First-principles data

With BEEF-vdW, we obtain for ZnSrC2O6 [R-3] (under biaxial strain of +0.75% in the (10-10) plane) a cell volume per atom of 12.3 Å³/atom.
With r2SCAN, we obtain for PbIn2SrCl6 [R3] a harmonic mean of the directional hole effective masses of 2.692 m0.
With r2SCAN, we obtain for Sc2OSeF2 [R-3m] a mass density of 4.668 g/cm³, an average nearest-neighbor distance ⟨dNN⟩ of 2.231 Å, a lattice parameter a of 3.683 Å, a lattice constant c of 40.50 Å and a mean radius of the first coordination shell around the scandium site of 2.202 Å.
Calculations on Sn2SrBaN4 [I-4] (uniaxially strained by -1% along [110]) with r2SCAN yield an E_strain of 0.233 meV per atom and a longitudinal stress in uniaxial tension (+) or compression (−) of -0.415 GPa.
Calculations on Mg2AgAlSe4 [I-42m] (+1.6% biaxial strain in the (001) plane) with LDA yield a cell volume per atom of 24.5 Å³/atom.
Calculations on Ti3Te5Se [R3] with vdW-DF-cx yield a N(E) within ~0.2 eV of EF of 0.475 states/eV per atom.
With PET-OMAD-S (machine-learned potential), we obtain for CuHg [P-6m2] a K0 of 102 GPa.
With LDA+SOC, we obtain for W3Al5 [Pmmm] (on the lattice of Nb3Al5) a N(E) within ~0.2 eV of EF of 0.753 states/eV per atom.
With r2SCAN, we obtain for marcasite-type NiAs2 (remark: without LO-TO splitting) a highest optical phonon frequency at Γ of 292 1/cm.
With HSE06, we obtain for GaAl2P2Sb [I-4m2] a calculated minimum direct band gap of 1.776 eV.
With r2SCAN+SOC, we obtain for ZrNbRu [I4mm] a N(E) within ~0.2 eV of EF of 0.388 states/eV per atom and a Fermi-surface average of vF of 5.999 10⁵ m/s.
Calculations on BaNiPF [P4/nmm] (-1.6% biaxial strain in the (001) plane) with r2SCAN yield a strain along the (001) plane normal of 1.631 %.
With B3PW91, we obtain for Ga2AlPAs2 [I-4m2] (at 0.5 GPa) a calculated minimum direct band gap of 2.512 eV.
Calculations on Sr2Ba2AsSbBr2 [P2/m] with HSE06 (remark: without LO-TO splitting) yield a highest optical phonon frequency at Γ of 144 1/cm.
Calculations on AlZnTa2 [Amm2] with PBEsol yield a lowest Γ-point phonon frequency excluding acoustic modes (imaginary reported as negative) of 73.56 1/cm.
With PET-OMAD-S+D3(BJ) (machine-learned potential), we obtain for Bi4Te3S3 [Pmn21] (remark: doubtful: it relaxed to a cell whose proportions differ from the given one's by over 8%) a cell volume per atom of 27.7 Å³/atom.
Calculations on ordered Ga0.5Al0.5Se [P-6m2] (with the lattice vectors of GaAlTe2) with DD-RSH-CAM yield a calculated minimum direct band gap of 1.444 eV.
With PET-MAD-S 1.6 (machine-learned potential), we obtain for InAuRa2O4 [P4/mmm] (under biaxial strain of +0.75% in the (110) plane) a cell volume per atom of 19.5 Å³/atom.
With HISS, we obtain for Ga3Al2P2Sb3 [R3m] a cell volume per atom of 24.9 Å³/atom.
Calculations on Au2BaSiSe2Te2 [C2] with HSE06 yield a cell volume per atom of 31.2 Å³/atom.
Calculations on C15 TiCo2 [Fd-3m] with WC yield a heat of formation of -0.35 eV atom⁻¹.
With PBEsol, we obtain for Ti4CuZn [P4/mmm] a cell volume per atom of 15.3 Å³/atom.
With PBEsol, we obtain for epsilon-Ti2N [P42/mnm] a N(E) within ~0.4 eV of EF of 0.503 states/eV per atom and a frequency of the highest optical mode at Γ in the computed cell of 657.8 1/cm.
Calculations on KRb2TeH [P4/mmm] with PBEsol yield an elastic-constant Debye temperature TD of 186.4 K.
Calculations on CaLaAuGa [F-43m] with PET-OMat-S (machine-learned potential) (remark: without LO-TO splitting) yield a highest optical phonon frequency at Γ of 164 1/cm.
Calculations on CsNaMg2Sb2 [P4mm] with optPBE-vdW yield a calculated band gap Eg of 0.77 eV.
Calculations on TaB2 [R-3m] with PET-OMAD-S (machine-learned potential) (remark: without LO-TO splitting) yield a highest optical phonon frequency at Γ of 726 1/cm.
With PBEsol, we obtain for AlAg2BSe4 [I-4] a K0 of 72 GPa.
With SCAN, we obtain for Cu2NiBa [R-3m] a cell volume per atom of 20.2 Å³/atom.
With PBEsol, we obtain for Pt3Cd [Cmmm] (on the lattice of Pt3In) a room-temperature resistivity of 10.8 μΩ·cm.
With PBEsol, we obtain for ZnCd4MgSe6 [P3m1] (remark: doubtful: two programs disagree under PBEsol) a zero-frequency electronic refractive index (directional average) of 2.660.
Calculations on AlIn2Sb3 [Cm] with r2SCAN yield an avg. distance from In to its 4 NNs of 2.819 Å.